Computed values

compound	case	functional	remark	result
amorphous InGaZnO4 (a-InGaZnO4)	nearest metal to an H on metal at interstitial H (charge -1)	HSE06 ΔSCF on r2SCAN geometries	not checked against measurements; a learned potential made the glass; without the cell's charged background, about 0.2 eV higher per unit of positive charge; some sites include a lasting rearrangement of the glass; most sites probably have a lower form	lower end of the range of Zn 2p binding-energy shifts ΔE_b at 31 Zn sites (zero at the Zn mean of the film without defects) -0.62 eV; highest Zn 2p core-level shift among 31 Zn sites, relative to the mean Zn 2p binding energy of the defect-free film 0.49 eV; chemical shift of the Zn 2p binding energy with respect to its average in the defect-free film, averaged over the 19 Zn atoms bound to 3 O and 1 H 0.01 eV
amorphous indium-zinc oxide (1:2 In:Zn)	Zn atom (with a share of the trapped electrons; neighbours O at 1.97, 2.01 and 2.43 Å; nearest metal Zn at 2.43 Å; 1.48 Å from the defect) at an O vacancy (charge 0; the missing O was bonded to 1 In and 3 Zn; nearest metals Zn at 1.5 Å, Zn at 1.7 Å, Zn at 1.8 Å, In at 2.8 Å and In at 2.9 Å)	r2SCAN ΔSCF	not checked against measurements; a learned potential made the glass	XPS chemical shift ΔE_b of the Zn 2p level relative to its mean in the defect-free film 0.65 eV
amorphous gallium-zinc oxide (1:1 Ga:Zn)	Zn atom (neighbours O at 1.95, 1.99 and 2.04 Å; H at 1.64 Å; nearest metal Zn at 2.84 Å; 1.64 Å from the defect) at interstitial H (charge -1; as H on metal; nearest metals Zn at 1.6 Å, Ga at 1.8 Å, Zn at 2.4 Å, Ga at 3.0 Å and Zn at 3.1 Å)	HSE06 ΔSCF on r2SCAN geometries	not checked against measurements; a learned potential made the glass; usually not the lowest form at this charge; without the cell's charged background, about 0.2 eV higher per unit of positive charge	XPS chemical shift ΔE_b of the Zn 2p level relative to its mean in the defect-free film -0.30 eV
amorphous In-Ga-Zn oxide (In:Ga:Zn = 3:2:1)	Zn atom (neighbours O at 1.98, 1.98, 1.99, 2.05 and 2.29 Å; nearest metal Ga at 2.93 Å), defect-free, quenched sample 5	HSE06 ΔSCF on r2SCAN geometries	not checked against measurements; a learned potential made the glass	XPS chemical shift ΔE_b of the Zn 2p level relative to its mean in the defect-free film -0.20 eV
amorphous indium-zinc oxide (1:5 In:Zn)	Zn atom (with a share of the trapped electrons; neighbours O at 1.94 and 2.06 Å; nearest metal Zn at 2.43 Å; 2.04 Å from the defect) at interstitial H (charge -1; as a hydroxyl; nearest metals Zn at 2.0 Å, Zn at 2.3 Å, Zn at 2.5 Å, Zn at 2.5 Å and Zn at 2.8 Å)	LAK ΔSCF on r2SCAN geometries	not checked against measurements; a learned potential made the glass; it may ionize in a larger cell; metals trap two of the electrons, and in HSE06 such forms are almost never as stable as charge +1; without the cell's charged background, about 0.2 eV higher per unit of positive charge	XPS chemical shift ΔE_b of the Zn 2p level relative to its mean in the defect-free film 0.44 eV
amorphous Ga-Zn oxide (Ga:Zn = 1:2)	Zn atom (neighbours O at 1.91, 1.97, 2.00 and 2.13 Å; nearest metal Zn at 2.86 Å; 3.69 Å from the defect) at an O vacancy (charge +2; the missing O was bonded to 1 Ga and 3 Zn; nearest metals Zn at 2.3 Å, Zn at 2.8 Å, Zn at 3.3 Å, Zn at 3.3 Å and Zn at 3.6 Å)	HSE06 ΔSCF on r2SCAN geometries	not checked against measurements; a learned potential made the glass; includes a lasting rearrangement of the glass; without the cell's charged background, about 0.2 eV higher per unit of positive charge	XPS chemical shift ΔE_b of the Zn 2p level relative to its mean in the defect-free film -0.52 eV
amorphous In-Ga-Zn oxide (In:Ga:Zn = 2:1:3)	Zn atom (neighbours O at 1.94, 1.94, 1.98, 2.05 and 2.50 Å; nearest metal Ga at 2.78 Å), defect-free, quenched sample 4	LAK ΔSCF on r2SCAN geometries	not checked against measurements; a learned potential made the glass	XPS chemical shift ΔE_b of the Zn 2p level relative to its mean in the defect-free film 0.01 eV
non-crystalline In–Ga–Zn oxide with [In]:[Ga]:[Zn] = 3:1:1	Zn atom (neighbours O at 1.84, 1.93, 1.94 and 2.10 Å; nearest metal Ga at 2.89 Å; 2.39 Å from the defect) at an O vacancy (charge +2; the missing O was bonded to 1 In, 1 Ga and 1 Zn; nearest metals In at 2.1 Å, Ga at 2.1 Å, Zn at 2.4 Å, In at 3.2 Å and Ga at 3.3 Å)	LAK ΔSCF on r2SCAN geometries	not checked against measurements; a learned potential made the glass; without the cell's charged background, about 0.2 eV higher per unit of positive charge	XPS chemical shift ΔE_b of the Zn 2p level relative to its mean in the defect-free film 0.14 eV
amorphous indium-zinc oxide (1:3 In:Zn)	Zn atom (neighbours O at 1.95, 1.98, 1.99 and 2.07 Å; nearest metal Zn at 2.81 Å; 2.43 Å from the defect) at interstitial H (charge +1; as a hydroxyl; nearest metals Zn at 2.4 Å, Zn at 2.4 Å, Zn at 2.6 Å, In at 2.6 Å and In at 2.9 Å)	HSE06 ΔSCF on r2SCAN geometries	not checked against measurements; a learned potential made the glass; without the cell's charged background, about 0.2 eV higher per unit of positive charge	XPS chemical shift ΔE_b of the Zn 2p level relative to its mean in the defect-free film 0.04 eV
non-crystalline In–Ga–Zn oxide with [In]:[Ga]:[Zn] = 4:1:1	Zn atom (neighbours O at 1.88, 2.00 and 2.06 Å; H at 1.62 Å; nearest metal In at 3.02 Å; 1.62 Å from the defect) at an O vacancy holding one H (charge -1; as H on metal; the missing O was bonded to 3 In and 1 Zn; nearest metals In at 1.9 Å, Zn at 2.2 Å, In at 2.3 Å, In at 2.5 Å and Ga at 3.2 Å)	LAK ΔSCF on r2SCAN geometries	not checked against measurements; a learned potential made the glass; it may ionize in a larger cell; metals trap two of the electrons, and in HSE06 such forms are almost never as stable as charge +1; without the cell's charged background, about 0.2 eV higher per unit of positive charge	XPS chemical shift ΔE_b of the Zn 2p level relative to its mean in the defect-free film -0.46 eV
amorphous gallium-zinc oxide (2:1 Ga:Zn)	Zn atom (with a share of the trapped electrons; neighbours O at 2.02 and 2.14 Å; H at 1.75 Å; nearest metal Ga at 2.42 Å; 1.16 Å from the defect) at an O vacancy with one H 2.3 Å away (charge -1; as H on metal; the missing O was bonded to 2 Ga and 1 Zn; the metals nearest to the vacant site are Zn at 1.2 Å, Ga at 1.7 Å, Ga at 2.5 Å, Ga at 3.0 Å and Ga at 3.1 Å)	HSE06 ΔSCF on r2SCAN geometries	not checked against measurements; a learned potential made the glass; metals trap two of the electrons; without the cell's charged background, about 0.2 eV higher per unit of positive charge	XPS chemical shift ΔE_b of the Zn 2p level relative to its mean in the defect-free film 0.27 eV
amorphous gallium-zinc oxide (1:5 Ga:Zn)	Zn atom (neighbours O at 1.97, 1.97 and 2.03 Å; H at 1.61 Å; nearest metal Zn at 2.76 Å; 1.61 Å from the defect) at interstitial H (charge -1; as H on metal; nearest metals Zn at 1.6 Å, Zn at 1.7 Å, Ga at 3.3 Å, Zn at 3.4 Å and Zn at 3.5 Å)	HSE06 ΔSCF on r2SCAN geometries	not checked against measurements; a learned potential made the glass; usually not the lowest form at this charge; includes a lasting rearrangement of the glass; without the cell's charged background, about 0.2 eV higher per unit of positive charge	XPS chemical shift ΔE_b of the Zn 2p level relative to its mean in the defect-free film 0.09 eV